Computed values

Crystal	Symmetry	System	Theory	Remark	⟨v$_F$⟩ [×10⁵ m/s]
BaNiO3-type barium titanium sulfide	-	crystal structure from r2SCAN	DFT (PBEsol)	its Fermi surface is small, so slight doping could change this greatly; it has a gap, or nearly one, in some functional, so may be no metal	2.50
LaOs$_4$B$_4$	P4$_2$/n	crystal structure from r2SCAN	DFT (PBEsol)	-	1.83
NbRh$_3$	P6$_3$/mmc	crystal structure from r2SCAN	LAK	-	5.49
SrAg	Pnma	r2SCAN structure, axes b < c < a	DFT (PBEsol)	-	5.24
titanium monoboride	Pnma	r²SCAN geometry, b < c < a setting	r2SCAN meta-GGA	-	4.30
SnNb$_3$S$_6$	P6$_3$/mcm	crystal structure from r2SCAN	HSE06 hybrid DFT	-	4.57
ZrNi$_2$Al$_5$	I4/mmm	crystal structure from r2SCAN	r2SCAN + spin-orbit coupling	-	6.00
Mg$_2$Ir$_5$B$_2$As	P4/mbm	crystal structure from r2SCAN	LAK	-	6.05
Nb	Im-3m	r2SCAN structure	DFT (PBEsol)	-	6.70
Pd$_5$In$_3$	Pbam	r²SCAN meta-GGA geometry, axes labelled b, a, c from longest to shortest	LAK	-	5.98
Y$_2$CuGe$_6$	Amm2	DFT-r2SCAN optimised structure, b$_0$ < a$_0$ < c$_0$	HSE06 hybrid DFT	-	8.90
CaF2-type PtGa$_2$	-	crystal structure from r2SCAN	HSE06 hybrid DFT	-	13.4
LiNi$_2$P$_2$	I4/mmm	crystal structure from r2SCAN	DFT (PBEsol)	-	4.56
LaRhIn$_5$	P4/mmm	crystal structure from r2SCAN	DFT (PBEsol)	-	7.86
hexagonal niobium disilicide	-	crystal structure from r2SCAN	LAK	-	5.06
Hf2PdH2	I4/mmm	r2SCAN structure	r2SCAN meta-GGA	-	4.45